Sc4Sb3Se (No. 25), point defect Te_Se, 1 in 4; LDA (remark: doubtful: it includes the strain energy of another functional's geometry); energy of substitution: 0.6 eV
Ca2SnO4 (Imma), V substituting for Sn, 1 in 4; HSE06; energy of substitution: -2.6 eV
pyrite-type PdN2 (Pa-3), Rh substituting for Pd, 1 in 8; r2SCAN (remark: doubtful); energy of substitution: -0.4 eV
InAl5P4Sb2 (P3m1), Sn substituting for Al (site 1 of 5), 1 in 15; r2SCAN+SOC; energy of substitution: 1.8 eV
Hf2PtSe3Te3, point defect Br_Se (site 2 of 3) in a sheet, 1 in 9; optB86b-vdW (remark: doubtful: it includes the strain energy of another functional's geometry); energy of substitution: -0.8 eV
GaAl3N2As2 (No. 156), point defect Ge_As (next to 4 Al), 1 in 8; PET-OMAD-S (machine-learned potential); energy of substitution: 1.0 eV
V2GaC (P63/mmc), Pb substituting for Ga, 1 in 8; r2SCAN; energy of substitution: 1.7 eV
BaSi2 (P4332), Cs substituting for Ba, 1 in 16; optB88-vdW (remark: doubtful: it includes the strain energy of another functional's geometry); energy of substitution: 1.9 eV
Cu2HgGeSe2Te2 (No. 5), point defect As_Te, 1 in 8; BEEF-vdW (remark: doubtful: it includes the strain energy of another functional's geometry); energy of substitution: 0.5 eV
Rh4NiZnIn2 (No. 123), point defect Au_Zn, 1 in 4; PET-OMat-S (machine-learned potential); energy of substitution: 1.2 eV
Zr2BiAs (No. 194), point defect Sb_Bi, 1 in 8; SevenNet-l3i5 (machine-learned potential); energy of substitution: -0.4 eV
MoCoGa (No. 216), point defect W_Mo, 1 in 8; PET-OMat-S (machine-learned potential); energy of substitution: 0.2 eV
triclinic CaGe2O5, point defect As_Ge (site 3 of 3), 1 in 8; r2SCAN; energy of substitution: 3.1 eV
In5GaP5Sb (No. 25), point defect Si_P (site 3 of 5), 1 in 20; PBEsol; energy of substitution: 1.4 eV
Ba2ScBiO6 (No. 148), point defect Cl_O, 1 in 18; r2SCAN; energy of substitution: 1.9 eV
ZrCu2Ga (P63/mmc), Ti substituting for Zr, 1 in 8; r2SCAN+SOC; energy of substitution: 0.6 eV